DFT results

With r2SCAN meta-GGA, we obtain for vacancy-assisted Zn migration in Mo3Si (space group Pm-3n) (Mo sublattice, paired with V_Mo, rich limits at the elemental references or the onset of spontaneous vacancy formation, other compounds not considered) (remark: this method missed its lab check; an upper bound; diffusion in real samples may be far faster) an activation energy of diffusion with equilibrium vacancies (Mo-rich) of 4.09 eV and an activation energy of diffusion with equilibrium vacancies (Si-rich) of 3.65 eV.
Calculations on vacancy-assisted Sb migration in Ti2N (space group P42/mnm) (Ti sublattice, paired with V_Ti, rich limits at the elemental references or the onset of spontaneous vacancy formation, other compounds not considered) with r2SCAN meta-GGA (remark: this method missed its lab check; may not be converged with the cell's size; diffusion in real samples may be far faster) yield an activation energy of diffusion with equilibrium vacancies (Ti-rich) of 4.20 eV and an activation energy of diffusion with equilibrium vacancies (N-rich) of 2.00 eV.
Calculations on Cd migration by the vacancy mechanism in TiAl3 (space group I4/mmm) (on Al's site, paired with a vacancy of Al, rich limits set by the pure elements or spontaneous vacancies, ignoring other compounds) with r2SCAN meta-GGA (remark: this method missed its lab check; an upper bound; diffusion in real samples may be far faster) yield an activation energy of diffusion with equilibrium vacancies (Ti-rich) of 2.80 eV and an activation energy of diffusion with equilibrium vacancies (Al-rich) of 3.38 eV.
Calculations on V migration by the vacancy mechanism in OsAl (space group Pm-3m) (starting from V on Os's site and a vacancy of Os, whose lowest pair has V moved to Al's site, rich limits set by the pure elements or spontaneous vacancies, ignoring other compounds) with RPBE on r2SCAN geometries (remark: the same calculation in r2SCAN missed its lab check; an upper bound; diffusion in real samples may be far faster) yield an activation energy of diffusion with equilibrium vacancies (Os-rich) of 3.46 eV and an activation energy of diffusion with equilibrium vacancies (Al-rich) of 2.73 eV.
With PBEsol on r2SCAN geometries, we obtain for vacancy-assisted In migration in NiSi2 (space group Fm-3m) (Si sublattice, paired with V_Si, rich limits at the elemental references or the onset of spontaneous vacancy formation, other compounds not considered) (remark: the same calculation in r2SCAN missed its lab check; an upper bound; diffusion in real samples may be far faster) an activation energy of diffusion with equilibrium vacancies (Ni-rich) of 1.11 eV and an activation energy of diffusion with equilibrium vacancies (Si-rich) of 1.79 eV.
With r2SCAN meta-GGA, we obtain for vacancy-assisted Zr migration in Hf (space group P63/mmc) (replacing hafnium, with a hafnium-site vacancy as its partner) (remark: this method missed its lab check on differences between solutes) an activation energy of diffusion with equilibrium vacancies of 3.55 eV and an activation energy of diffusion at a fixed vacancy concentration of 1.03 eV.
Calculations on vacancy-assisted Be migration in TiRu (space group Pm-3m) (Ru sublattice, paired with V_Ru, rich limits at the elemental references or the onset of spontaneous vacancy formation, other compounds not considered) with r2SCAN meta-GGA (remark: this method missed its lab check; a structure wasn't relaxed in its final electronic state; an upper bound; diffusion in real samples may be far faster) yield an activation energy of diffusion with equilibrium vacancies (Ru-rich) of 7.04 eV and an activation energy of diffusion with equilibrium vacancies (Ti-rich) of 5.34 eV.
With optB86b-vdW on r2SCAN geometries, we obtain for vacancy-assisted Ge migration in Ta2C (space group P-3m1) (Ta sublattice, paired with V_Ta, rich limits at the elemental references or the onset of spontaneous vacancy formation, other compounds not considered) (remark: the same calculation in r2SCAN missed its lab check; diffusion in real samples may be far faster) an activation energy of diffusion with equilibrium vacancies (Ta-rich) of 8.24 eV and an activation energy of diffusion with equilibrium vacancies (C-rich) of 7.25 eV.
With optB86b-vdW on r2SCAN geometries, we obtain for Pd migration by the vacancy mechanism in NbC (space group Fm-3m) (on Nb's site, paired with a vacancy of Nb, rich limits set by the pure elements or spontaneous vacancies, ignoring other compounds) (remark: the same calculation in r2SCAN missed its lab check; diffusion in real samples may be far faster) an activation energy of diffusion with equilibrium vacancies (Nb-rich) of 7.52 eV and an activation energy of diffusion with equilibrium vacancies (C-rich) of 7.39 eV.
Calculations on Ni migration by the vacancy mechanism in Mo3Al (space group Pm-3n) (on Mo's site, paired with a vacancy of Mo, rich limits set by the pure elements or spontaneous vacancies, ignoring other compounds) with PBEsol on r2SCAN geometries (remark: the same calculation in r2SCAN missed its lab check; an upper bound; diffusion in real samples may be far faster) yield an activation energy of diffusion with equilibrium vacancies (Mo-rich) of 5.74 eV and an activation energy of diffusion with equilibrium vacancies (Al-rich) of 5.42 eV.
With r2SCAN meta-GGA, we obtain for vacancy-assisted Ir migration in Ta2N (space group P-31m) (Ta sublattice, paired with V_Ta, rich limits at the elemental references or the onset of spontaneous vacancy formation, other compounds not considered) (remark: this method missed its lab check; diffusion in real samples may be far faster) an activation energy of diffusion with equilibrium vacancies (Ta-rich) of 5.36 eV and an activation energy of diffusion with equilibrium vacancies (N-rich) of 3.82 eV.
With optB86b-vdW on r2SCAN geometries, we obtain for vacancy-assisted Sc migration in TaN (space group P-62m) (Ta sublattice, paired with V_Ta, rich limits at the elemental references or the onset of spontaneous vacancy formation, other compounds not considered) (remark: the same calculation in r2SCAN missed its lab check; may not be converged with the cell's size; diffusion in real samples may be far faster) an activation energy of diffusion with equilibrium vacancies (Ta-rich) of 7.00 eV and an activation energy of diffusion with equilibrium vacancies (N-rich) of 4.31 eV.
Calculations on vacancy-assisted Bi migration in MoSi2 (space group I4/mmm) (Si sublattice, paired with V_Si, rich limits at the elemental references or the onset of spontaneous vacancy formation, other compounds not considered) with PBEsol on r2SCAN geometries (remark: the same calculation in r2SCAN missed its lab check; may not be converged with the cell's size; diffusion in real samples may be far faster) yield an activation energy of diffusion with equilibrium vacancies (Mo-rich) of 1.65 eV and an activation energy of diffusion with equilibrium vacancies (Si-rich) of 2.55 eV.
With PBEsol on r2SCAN geometries, we obtain for vacancy-assisted Ti migration in Al2Pt (space group Fm-3m) (Al sublattice, paired with V_Al, rich limits at the elemental references or the onset of spontaneous vacancy formation, other compounds not considered) (remark: the same calculation in r2SCAN missed its lab check; diffusion in real samples may be far faster) an activation energy of diffusion with equilibrium vacancies (Pt-rich) of 2.20 eV and an activation energy of diffusion with equilibrium vacancies (Al-rich) of 3.49 eV.
With optB86b-vdW on r2SCAN geometries, we obtain for vacancy-assisted Be migration in TiN (space group Fm-3m) (Ti sublattice, paired with V_Ti, rich limits at the elemental references or the onset of spontaneous vacancy formation, other compounds not considered) (remark: the same calculation in r2SCAN missed its lab check; diffusion in real samples may be far faster) an activation energy of diffusion with equilibrium vacancies (Ti-rich) of 5.47 eV and an activation energy of diffusion with equilibrium vacancies (N-rich) of 2.96 eV.
Calculations on vacancy-assisted Pt migration in Nb2N (space group P-31m) (Nb sublattice, paired with V_Nb, rich limits at the elemental references or the onset of spontaneous vacancy formation, other compounds not considered) with optB86b-vdW on r2SCAN geometries (remark: the same calculation in r2SCAN missed its lab check; diffusion in real samples may be far faster) yield an activation energy of diffusion with equilibrium vacancies (Nb-rich) of 5.83 eV and an activation energy of diffusion with equilibrium vacancies (N-rich) of 4.25 eV.
Calculations on vacancy-assisted Pd migration in Al3Ru2 (space group I4/mmm) (Ru sublattice, paired with V_Ru, rich limits at the elemental references or the onset of spontaneous vacancy formation, other compounds not considered) with r2SCAN meta-GGA (remark: this method missed its lab check; an upper bound; diffusion in real samples may be far faster) yield an activation energy of diffusion with equilibrium vacancies (Ru-rich) of 5.81 eV and an activation energy of diffusion with equilibrium vacancies (Al-rich) of 3.90 eV.
Calculations on vacancy-assisted Au migration in Ni3Si (space group Pm-3m) (Ni sublattice, paired with V_Ni, rich limits at the elemental references or the onset of spontaneous vacancy formation, other compounds not considered) with optB86b-vdW on r2SCAN geometries (remark: the same calculation in r2SCAN missed its lab check; an upper bound; diffusion in real samples may be far faster) yield an activation energy of diffusion with equilibrium vacancies (Ni-rich) of 2.39 eV and an activation energy of diffusion with equilibrium vacancies (Si-rich) of 1.79 eV.
Calculations on vacancy-assisted Ga migration in NbN (space group P-6m2) (Nb sublattice, paired with V_Nb, rich limits at the elemental references or the onset of spontaneous vacancy formation, other compounds not considered) with PBEsol on r2SCAN geometries (remark: the same calculation in r2SCAN missed its lab check; diffusion in real samples may be far faster) yield an activation energy of diffusion with equilibrium vacancies (Nb-rich) of 6.08 eV and an activation energy of diffusion with equilibrium vacancies (N-rich) of 3.42 eV.
Calculations on Hf migration by the vacancy mechanism in MoC (space group P-6m2) (on Mo's site, paired with a vacancy of Mo, rich limits set by the pure elements or spontaneous vacancies, ignoring other compounds) with r2SCAN meta-GGA (remark: this method missed its lab check; diffusion in real samples may be far faster) yield an activation energy of diffusion with equilibrium vacancies (Mo-rich) of 8.54 eV and an activation energy of diffusion with equilibrium vacancies (C-rich) of 8.11 eV.
With PBEsol on r2SCAN geometries, we obtain for vacancy-assisted Zr migration in Al3Ni2 (space group P-3m1) (Al sublattice, paired with V_Al, rich limits at the elemental references or the onset of spontaneous vacancy formation, other compounds not considered) (remark: the same calculation in r2SCAN missed its lab check; an upper bound; diffusion in real samples may be far faster) an activation energy of diffusion with equilibrium vacancies (Ni-rich) of 2.52 eV and an activation energy of diffusion with equilibrium vacancies (Al-rich) of 3.56 eV.
With optB86b-vdW on r2SCAN geometries, we obtain for vacancy-assisted Cu migration in Ag (space group Fm-3m) (replacing silver, with a silver-site vacancy as its partner) (remark: the same calculation in r2SCAN missed its lab check on differences between solutes) an activation energy of diffusion with equilibrium vacancies of 1.57 eV and an activation energy of diffusion at a fixed vacancy concentration of 0.62 eV.
Calculations on vacancy-assisted Fe migration in HfN (space group Fm-3m) (Hf sublattice, paired with V_Hf, rich limits at the elemental references or the onset of spontaneous vacancy formation, other compounds not considered) with r2SCAN meta-GGA (remark: this method missed its lab check; diffusion in real samples may be far faster) yield an activation energy of diffusion with equilibrium vacancies (Hf-rich) of 4.09 eV and an activation energy of diffusion with equilibrium vacancies (N-rich) of 3.20 eV.
Calculations on Sb migration by the vacancy mechanism in RuSi (space group Pm-3m) (on Si's site, paired with a vacancy of Si, rich limits set by the pure elements or spontaneous vacancies, ignoring other compounds) with RPBE on r2SCAN geometries (remark: the same calculation in r2SCAN missed its lab check; diffusion in real samples may be far faster) yield an activation energy of diffusion with equilibrium vacancies (Ru-rich) of 2.03 eV and an activation energy of diffusion with equilibrium vacancies (Si-rich) of 2.50 eV.
Calculations on vacancy-assisted Au migration in AlRu (space group Pm-3m) (Au_Al + V_Al start, lowest-energy pair with Au on the Ru site, rich limits from the elemental phases or spontaneous vacancy formation, competing phases ignored) with optB86b-vdW on r2SCAN geometries (remark: the same calculation in r2SCAN missed its lab check; a structure wasn't relaxed in its final electronic state; the lowest pair isn't fully relaxed; a lower, disordered structure isn't counted; an upper bound; the vacancy wasn't relaxed in its final electronic state; diffusion in real samples may be far faster) yield an activation energy of diffusion with equilibrium vacancies (Ru-rich) of 5.33 eV and an activation energy of diffusion with equilibrium vacancies (Al-rich) of 6.59 eV.
With PBEsol on r2SCAN geometries, we obtain for Be migration by the vacancy mechanism in HfB2 (space group P6/mmm) (on Hf's site, paired with a vacancy of Hf, rich limits set by the pure elements or spontaneous vacancies, ignoring other compounds) (remark: the same calculation in r2SCAN missed its lab check; may not be converged with the cell's size; diffusion in real samples may be far faster) an activation energy of diffusion with equilibrium vacancies (Hf-rich) of 9.92 eV and an activation energy of diffusion with equilibrium vacancies (B-rich) of 6.68 eV.
Calculations on Mo migration by the vacancy mechanism in Pd2Si (space group P-62m) (on Pd's site, paired with a vacancy of Pd, rich limits set by the pure elements or spontaneous vacancies, ignoring other compounds) with PBEsol on r2SCAN geometries (remark: the same calculation in r2SCAN missed its lab check; diffusion in real samples may be far faster) yield an activation energy of diffusion with equilibrium vacancies (Pd-rich) of 3.11 eV and an activation energy of diffusion with equilibrium vacancies (Si-rich) of 1.96 eV.
With RPBE on r2SCAN geometries, we obtain for vacancy-assisted Au migration in IrSi (space group Pnma) (substitutional on the Si site, paired with a Si vacancy, b < a < c setting, chemical potentials limited by the elemental phases or spontaneous vacancy formation, competing compounds neglected) (remark: the same calculation in r2SCAN missed its lab check; diffusion in real samples may be far faster) an activation energy of diffusion with equilibrium vacancies (Ir-rich) of 2.33 eV and an activation energy of diffusion with equilibrium vacancies (Si-rich) of 3.65 eV.
Calculations on vacancy-assisted Ge migration in AlRh (space group Pm-3m) (Rh sublattice, paired with V_Rh, rich limits at the elemental references or the onset of spontaneous vacancy formation, other compounds not considered) with r2SCAN meta-GGA (remark: this method missed its lab check; an upper bound; diffusion in real samples may be far faster) yield an activation energy of diffusion with equilibrium vacancies (Rh-rich) of 5.08 eV and an activation energy of diffusion with equilibrium vacancies (Al-rich) of 3.30 eV.
With optB86b-vdW on r2SCAN geometries, we obtain for Ag migration by the vacancy mechanism in Au (space group Fm-3m) (on Au's site, paired with a vacancy of Au) (remark: the same calculation in r2SCAN missed its lab check on differences between solutes) an activation energy of diffusion with equilibrium vacancies of 1.21 eV and an activation energy of diffusion at a fixed vacancy concentration of 0.60 eV.
Calculations on vacancy-assisted Ti migration in V2N (space group P-31m) (substitutional on the V site, paired with a V vacancy, chemical potentials limited by the elemental phases or spontaneous vacancy formation, competing compounds neglected) with optB86b-vdW on r2SCAN geometries (remark: the same calculation in r2SCAN missed its lab check; a lower path may be missing; diffusion in real samples may be far faster) yield an activation energy of diffusion with equilibrium vacancies (V-rich) of 5.41 eV and an activation energy of diffusion with equilibrium vacancies (N-rich) of 3.76 eV.
With optB86b-vdW on r2SCAN geometries, we obtain for Os migration by the vacancy mechanism in Ti3SiC2 (space group P63/mmc) (on Si's site, paired with a vacancy of Si) (remark: the same calculation in r2SCAN missed its lab check; diffusion in real samples may be far faster) an activation energy of diffusion with equilibrium vacancies (against bulk Si) of 3.00 eV.